Compound; System; Theory; Exfoliation energy in HSE06+TS [meV/Å²]
FeOCl-type ZrNI; scheme: MBD-FI, parts: layers; HSE06+TS (on r2SCAN+rVV10's structures); 20.4